Calculated properties

monoclinic SrCa2VF8 in P2/m, #10
functional: r2SCAN+U
elastic stiffness C44: 35.3 GPa
elastic stiffness C55: 29.6 GPa
elastic stiffness C66: 48.4 GPa
elastic stiffness C15: -5.5 GPa
elastic stiffness C25: 1.4 GPa
elastic stiffness C35: -0.1 GPa

LaY2Rh in Pnma
functional: r2SCAN meta-GGA
elastic stiffness C44: 11.6 GPa
elastic stiffness C55: 25.3 GPa
elastic stiffness C66: 25.4 GPa

monoclinic Zn2NiMn3O8 in C2/m, #12
functional: r2SCAN+U
elastic stiffness C11: 283 GPa
elastic stiffness C12: 140 GPa
elastic stiffness C13: 115 GPa
elastic stiffness C22: 276 GPa
elastic stiffness C23: 124 GPa
elastic stiffness C33: 311 GPa

triclinic ZnGa2Te3S in P1, #1
functional: r2SCAN+rVV10
elastic stiffness C24: 5.5 GPa
elastic stiffness C25: 0.5 GPa
elastic stiffness C26: 5.1 GPa
elastic stiffness C34: 4.9 GPa
elastic stiffness C35: -6.0 GPa
elastic stiffness C36: 0.3 GPa

Y4Bi3Se in Cmmm
functional: r2SCAN+rVV10
elastic stiffness C44: 28.1 GPa
elastic stiffness C55: 68.6 GPa
elastic stiffness C66: 27.3 GPa

monoclinic Ba7MnFe6F34 in C2/m, #12
functional: r2SCAN+U
elastic stiffness C11: 98.5 GPa
elastic stiffness C12: 45.5 GPa
elastic stiffness C13: 37.6 GPa
elastic stiffness C22: 88.7 GPa
elastic stiffness C23: 37.2 GPa
elastic stiffness C33: 87.1 GPa

orthorhombic magnesium silicon phosphide (MgSiP2) in Pna21, #33
functional: r2SCAN meta-GGA
elastic stiffness C44: 39.0 GPa
elastic stiffness C55: 27.6 GPa
elastic stiffness C66: 44.0 GPa

monoclinic Sc2Pd2Ga3 in C2/m, #12
functional: r2SCAN meta-GGA
elastic stiffness C46: -2.0 GPa

orthorhombic CsNaHgSe2 in Cmme, #67
functional: r2SCAN+rVV10
elastic stiffness C11: 28.6 GPa
elastic stiffness C12: 8.8 GPa
elastic stiffness C13: 12.2 GPa
elastic stiffness C22: 34.1 GPa
elastic stiffness C23: 14.2 GPa
elastic stiffness C33: 30.0 GPa

NaAgZr2F11 in P-1
functional: r2SCAN meta-GGA
elastic stiffness C45: -9.1 GPa
elastic stiffness C46: 0.6 GPa
elastic stiffness C56: -14.9 GPa

orthorhombic Y2BiIrO8 in Cmmm, #65
functional: r2SCAN meta-GGA
elastic stiffness C11: 361 GPa
elastic stiffness C12: 19.8 GPa
elastic stiffness C13: 143 GPa
elastic stiffness C22: 280 GPa
elastic stiffness C23: 80.7 GPa
elastic stiffness C33: 345 GPa

Ag2CrV2S6 in C2/m
functional: r2SCAN meta-GGA
elastic stiffness C11: 93.9 GPa
elastic stiffness C12: 20.6 GPa
elastic stiffness C13: 28.3 GPa
elastic stiffness C22: 120 GPa
elastic stiffness C23: 36.9 GPa
elastic stiffness C33: 172 GPa

monoclinic C12H12FeO6 in P21/c, #14
functional: r2SCAN+rVV10
elastic stiffness C11: 134 GPa
elastic stiffness C12: 36.5 GPa
elastic stiffness C13: 37.8 GPa
elastic stiffness C22: 39.1 GPa
elastic stiffness C23: 25.6 GPa
elastic stiffness C33: 39.2 GPa

tetragonal Y2MgGe2 in P4/mbm, #127
functional: r2SCAN meta-GGA
elastic stiffness C11: 134 GPa
elastic stiffness C12: 43.3 GPa
elastic stiffness C13: 50.7 GPa
elastic stiffness C33: 144 GPa
elastic stiffness C44: 78.7 GPa
elastic stiffness C66: 70.3 GPa

η2-CuAl in C2/m
functional: r2SCAN meta-GGA
elastic stiffness C46: 8.6 GPa

triclinic C2H18N8O8P2 in P-1, #2
functional: r2SCAN+rVV10
elastic stiffness C24: 2.4 GPa
elastic stiffness C25: -0.8 GPa
elastic stiffness C26: -15.5 GPa
elastic stiffness C34: 6.0 GPa
elastic stiffness C35: 1.7 GPa
elastic stiffness C36: 1.5 GPa

tetragonal Hf2MoIn in P4/mmm, #123
functional: r2SCAN meta-GGA
elastic stiffness C11: 226 GPa
elastic stiffness C12: 96.3 GPa
elastic stiffness C13: 98.3 GPa
elastic stiffness C33: 165 GPa
elastic stiffness C44: 65.2 GPa
elastic stiffness C66: 71.0 GPa

tetragonal LaNiGe in I41md, #109
functional: r2SCAN meta-GGA
elastic stiffness C11: 140 GPa
elastic stiffness C12: 64.6 GPa
elastic stiffness C13: 71.2 GPa
elastic stiffness C33: 151 GPa
elastic stiffness C44: 28.8 GPa
elastic stiffness C66: 37.8 GPa

MnP-type molybdenum monoarsenide in Pnma, #62
functional: r2SCAN meta-GGA
elastic stiffness C44: 63.7 GPa
elastic stiffness C55: 126 GPa
elastic stiffness C66: 123 GPa

trigonal Sr3Al3Ge2SbO14 in P321, #150
functional: r2SCAN meta-GGA
elastic stiffness C11: 161 GPa
elastic stiffness C12: 74.2 GPa
elastic stiffness C13: 77.9 GPa
elastic stiffness C33: 211 GPa
elastic stiffness C44: 60.3 GPa
elastic stiffness C14: -8.8 GPa

monoclinic MgCu5 in C2/m, #12
functional: r2SCAN meta-GGA
elastic stiffness C11: 194 GPa
elastic stiffness C12: 113 GPa
elastic stiffness C13: 73.7 GPa
elastic stiffness C22: 156 GPa
elastic stiffness C23: 111 GPa
elastic stiffness C33: 180 GPa

monoclinic BaSc2F8 in C2/m, #12
functional: r2SCAN meta-GGA
elastic stiffness C11: 216 GPa
elastic stiffness C12: 59.6 GPa
elastic stiffness C13: 73.4 GPa
elastic stiffness C22: 194 GPa
elastic stiffness C23: 75.9 GPa
elastic stiffness C33: 177 GPa

rhombohedral CoSnF6 in R-3, #148
functional: r2SCAN+U
elastic stiffness C11: 51.2 GPa
elastic stiffness C12: -9.2 GPa
elastic stiffness C13: 25.0 GPa
elastic stiffness C33: 78.5 GPa
elastic stiffness C44: 44.6 GPa
elastic stiffness C14: -21.0 GPa

monoclinic YAg(CO3)2 in C2/c, #15
functional: r2SCAN meta-GGA
elastic stiffness C11: 152 GPa
elastic stiffness C12: 85.0 GPa
elastic stiffness C13: 44.7 GPa
elastic stiffness C22: 70.2 GPa
elastic stiffness C23: 33.4 GPa
elastic stiffness C33: 175 GPa